Calculated properties

monoclinic S<sub>3</sub>Sn<sub>2</sub> (C2/m) | r²SCAN+rVV10 | mean density of states in a window of roughly ±0.2 eV centred on E<sub>F</sub>: 0.223 states/eV per atom
MgNbGa2 (P4/mmm) | HSE06 | mean density of states in a window of roughly ±0.2 eV centred on E<sub>F</sub>: 0.422 states/eV per atom | mean carrier speed at the Fermi energy: 6.318 10⁵ m/s
tetragonal ordered Ir<sub>2</sub>Ge<sub>0.5</sub>Si<sub>0.5</sub> (P4/mmm) | rev-vdW-DF2 | mean density of states in a window of roughly ±0.2 eV centred on E<sub>F</sub>: 0.882 states/eV per atom
hexagonal Ag<sub>3</sub>LaNi<sub>2</sub> (P6/mmm) | r²SCAN+rVV10 | mean density of states in a window of roughly ±0.2 eV centred on E<sub>F</sub>: 0.364 states/eV per atom
orthorhombic Al<sub>5</sub>Rh<sub>3</sub> (Cmm2), keeping the Ag<sub>3</sub>Al<sub>5</sub> lattice | HSE06 | mean density of states in a window of roughly ±0.2 eV centred on E<sub>F</sub>: 0.369 states/eV per atom
Tl2PBi (I-42d), on the lattice of In2PBi | r2SCAN | mean density of states in a window of roughly ±0.2 eV centred on E<sub>F</sub>: 0.063 states/eV per atom
rhombohedral NiSi<sub>2</sub>Y (R-3m) | HSE06 | mean density of states in a window of roughly ±0.2 eV centred on E<sub>F</sub>: 0.245 states/eV per atom | mean carrier speed at the Fermi energy: 7.789 10⁵ m/s
orthorhombic Al<sub>2</sub>NiRu (Cmmm) | LDA | mean density of states in a window of roughly ±0.2 eV centred on E<sub>F</sub>: 0.237 states/eV per atom
Ni2CuSn (I4/mmm) | LDA (VWN) | mean density of states in a window of roughly ±0.2 eV centred on E<sub>F</sub>: 0.594 states/eV per atom | mean carrier speed at the Fermi energy: 5.110 10⁵ m/s
MgIr3 (Imm2) | WC | mean density of states in a window of roughly ±0.2 eV centred on E<sub>F</sub>: 0.475 states/eV per atom | mean carrier speed at the Fermi energy: 5.486 10⁵ m/s
tetragonal Au<sub>2</sub>BaGaGe (I-4m2), under biaxial strain of -2.25% in the (110) plane | r²SCAN+SOC | mean density of states in a window of roughly ±0.2 eV centred on E<sub>F</sub>: 0.426 states/eV per atom | E<sub>strained</sub> − E<sub>unstrained</sub>: 5.093 meV per atom | mean in-plane stress σ<sub>∥</sub> (positive = tensile): -1.587 GPa
GaGeSi6 (R3) | HSEsol+SOC | mean density of states in a window of roughly ±0.2 eV centred on E<sub>F</sub>: 0.155 states/eV per atom
NiGe (Pmmn) | TPSS | mean density of states in a window of roughly ±0.2 eV centred on E<sub>F</sub>: 0.322 states/eV per atom | mean carrier speed at the Fermi energy: 5.956 10⁵ m/s
tetragonal AsAu<sub>4</sub>BiIn<sub>2</sub> (I4/mmm) | PBEsol (remark: doubtful) | mean density of states in a window of roughly ±0.2 eV centred on E<sub>F</sub>: 0.473 states/eV per atom
monoclinic B<sub>4</sub>InN<sub>3</sub>P<sub>2</sub> (Cm) | vdW-DF-cx | mean density of states in a window of roughly ±0.2 eV centred on E<sub>F</sub>: 0.130 states/eV per atom
tetragonal Al<sub>3</sub>Ru<sub>2</sub> (I4/mmm) | LDA (VWN) | mean density of states in a window of roughly ±0.2 eV centred on E<sub>F</sub>: 0.284 states/eV per atom
NbCoGa2 (P4/mmm), on the lattice of VCoGa2 | r2SCAN | mean density of states in a window of roughly ±0.2 eV centred on E<sub>F</sub>: 0.372 states/eV per atom | mean carrier speed at the Fermi energy: 5.124 10⁵ m/s | spin polarisation near the Fermi level: 14.10 % | maximum local spin moment: 0.618 μ_B
cubic NiV<sub>3</sub> (Pm-3n) | LDA | mean density of states in a window of roughly ±0.2 eV centred on E<sub>F</sub>: 1.454 states/eV per atom
TaCo2B2 (I4/mmm) | LDA | mean density of states in a window of roughly ±0.2 eV centred on E<sub>F</sub>: 0.594 states/eV per atom
β-WB (Cmcm), +2.4% uniaxial strain along [010], other dimensions held | r2SCAN | mean density of states in a window of roughly ±0.2 eV centred on E<sub>F</sub>: 0.397 states/eV per atom | mean carrier speed at the Fermi energy: 6.753 10⁵ m/s | E<sub>strained</sub> − E<sub>unstrained</sub>: 9.558 meV per atom | axial stress under uniaxial loading (tensile positive): 11.79 GPa
orthorhombic Ta<sub>5</sub>W (Cmmm) | r2SCAN | mean density of states in a window of roughly ±0.2 eV centred on E<sub>F</sub>: 1.063 states/eV per atom | orientationally averaged unscreened plasma frequency: 7.056 eV | orientationally averaged ρλ figure of merit: 5.875 10⁻¹⁶ Ω m²
V₂GaC (P6₃/mmc, hexagonal), +1.5% biaxial strain in the (0001) plane | optB86b-vdW | mean density of states in a window of roughly ±0.2 eV centred on E<sub>F</sub>: 0.585 states/eV per atom | E<sub>strained</sub> − E<sub>unstrained</sub>: 5.176 meV per atom | mean in-plane stress σ<sub>∥</sub> (positive = tensile): 4.658 GPa
trigonal Hf<sub>3</sub>SSe<sub>2</sub>Te<sub>3</sub> (P3m1), (0001) biaxial strain, ε<sub>∥</sub> = -4.5%, ε<sub>⊥</sub> = 0 | optB86b-vdW | mean density of states in a window of roughly ±0.2 eV centred on E<sub>F</sub>: 0.276 states/eV per atom
cubic HfNi<sub>3</sub> (Pm-3m), keeping the HfIr<sub>3</sub> lattice | PBEsol (remark: doubtful: the average over energy may be far from the value at the Fermi level itself, and can even change the other way) | mean density of states in a window of roughly ±0.2 eV centred on E<sub>F</sub>: 0.626 states/eV per atom